Simulation summary

## trigonal AlBNP (No. 156)
DFT-LDA results
volume: 12.9 Å³ per atom

## rhombohedral ordered KCl₀.₅Br₀.₅ (No. 166)
PET-OMat-S+D3(BJ) (machine-learned potential) results
remark: without LO-TO splitting
highest zone-center phonon frequency: 152 cm⁻¹

## rhombohedral TaSi₅C₆ (No. 146)
PET-OMAD-S (machine-learned potential) results
volume: 11.0 Å³ per atom

## Ba2ZrTiO6 (P4mm)
r²SCAN results
volume: 13.9 Å³ per atom

## orthorhombic CrO₃ (No. 40), +1% [100] uniaxial strain
optB88-vdW results
remark: doubtful
mean electron effective mass: 7.18 electron masses

## trigonal ordered Ga₀.₅In₀.₅P (No. 156)
GGA-PBEsol results
calculated band gap: 0.60 eV
measured: Ga0.5In0.5P (alloy): band gap 1.99 eV (13 K, direct)

## HfSnSeS3, sheet, +1.6% uniaxial strain in its plane, at right angles to a shortest lattice vector, other dimensions held
GGA-PBE results
calculated smallest direct gap: 0.284 eV

## orthorhombic Zr₂Sn₃O₁₀ (No. 65)
GGA-PBE results
lowest optical phonon at the zone centre (negative if imaginary): 66.07 cm⁻¹

## rhombohedral InGaScAlO₆ (No. 146), -1% [0001] uniaxial strain
DFT-LDA results
remark: doubtful
hole mass (harmonic mean over directions): 2.298 m_e

## GeBi4Te7 (P-3m1)
GGA-PBEsol results
remark: doubtful: it includes the strain energy of another functional's geometry
formation energy: -0.21 eV per atom
measured: formation enthalpy -231.7 kJ/mol (298 K, EMF)

## cubic Mn₃Ge (No. 221)
GGA-PBEsol results
net magnetic moment: 1.26 μB per atom
measured: Mn3Ge (D0_22, I4/mmm): saturation moment per atom 0.23 μB (298 K, composition Mn3.4Ge)

## trigonal LaLuO₃ (No. 156)
SevenNet-l3i5 (machine-learned potential) results
remark: without LO-TO splitting
highest zone-center phonon frequency: 509 cm⁻¹

## SnSe2, sheet, on the lattice of WSe2
DFT-LDA results
mean distance to the nearest neighbour: 2.579 Å
height between the outermost atoms: 3.572 Å
mean distance from the Sn site to its 8 nearest neighbours: 2.765 Å

## YScAlN3 (P3m1)
r2SCAN+D3(BJ) results
lowest optical phonon at the zone centre (negative if imaginary): 149.4 cm⁻¹
mean electronic relative permittivity: 8.084
long-wavelength refractive index (mean over directions): 2.843

## rhombohedral In₂GaAlS₆ (No. 146)
GGA-PBE results
volume: 20.9 Å³ per atom

## Ca2SnO4 (Pbam), +2.4% shear strain between [100] and [010]
GGA-PBE results
energy relative to the unstrained cell: 1.646 meV/atom
shear stress: 1.601 GPa

## hexagonal CoCu (No. 194)
GGA-PBEsol results
density of states within about 0.2 eV of the Fermi level: 0.973 states/eV per atom
mean Fermi velocity: 3.220 10⁵ m/s
spin polarisation near the Fermi level: -64.42 %
largest spin moment on one atom: 1.528 μB

## PbGeO2 (Pnma)
DFT-LDA results
volume: 15.8 Å³ per atom

## orthorhombic Ag₂Cd (No. 71), +2.4% equibiaxial strain in (001), other strain components zero
GGA-PBE results
density of states within about 0.2 eV of the Fermi level: 0.303 states/eV per atom
mean in-plane stress, positive in tension: 3.569 GPa

## orthorhombic TiSi (No. 65)
r²SCAN results
volume: 14.4 Å³ per atom

## hexagonal NiFe (No. 187), -0.8% [11̄00] uniaxial strain
GGA-PBEsol results
mean Fermi velocity: 3.334 10⁵ m/s
spin polarisation near the Fermi level: -46.06 %
largest spin moment on one atom: 2.413 μB
energy relative to the unstrained cell: 0.556 meV/atom
uniaxial stress, positive in tension: -1.673 GPa
measured: unstrained Fe0.5Ni0.5 (alloy, Fm-3m): ordered moment 2.54 μB (single crystal, for Fe, 300 K, disordered, neutron scattering)

## HfTi3Si3Ge (Pm)
r²SCAN results
remark: doubtful: it includes the strain energy of another functional's geometry
formation energy: -0.76 eV per atom

## orthorhombic Ga₂B₂N₃As (No. 25), at p = 3 GPa
r2SCAN+rVV10 results
mean electron effective mass: 0.25 electron masses

## Cu2TlTe2 (I4/mmm)
DFT-LDA results
density of states within about 0.2 eV of the Fermi level: 0.311 states/eV per atom

## B1 ScN
WC results
Poisson's ratio (Hill average): 0.190
longitudinal speed of sound in a polycrystal: 9.977 km/s
transverse speed of sound in a polycrystal: 6.170 km/s
elastic Debye temperature: 906.2 K
measured: Debye temperature 721 K

## hexagonal TiMoS₄ (No. 187)
revTPSS results
remark: doubtful: it includes the strain energy of another functional's geometry
formation energy: -1.02 eV per atom

## orthorhombic Hf₂ZrGeO₈ (No. 25)
r²SCAN results
volume: 10.9 Å³ per atom

## rutile SnO₂ (No. 136)
GGA-PBEsol results
calculated smallest direct gap: 0.877 eV
measured: band gap 3.6 eV (n-type)

## hexagonal NiCuSn₂ (No. 187)
PET-OMat-S (machine-learned potential) results
remark: without LO-TO splitting
highest zone-center phonon frequency: 241 cm⁻¹

## trigonal TiSnS₂Se₂ (No. 156)
rSCAN results
remark: doubtful: it includes the strain energy of another functional's geometry
formation energy: -0.89 eV per atom

## V₄AlC₃ MAX phase (No. 194)
MACE-MPA-0 (machine-learned potential) results
volume: 10.4 Å³ per atom

## spinel MgSc₂S₄, same cell size and shape as MgIn₂S₄
GGA-PBEsol results
mean distance to the nearest neighbour: 2.522 Å
mean distance from the Sc site to its 6 nearest neighbours: 2.599 Å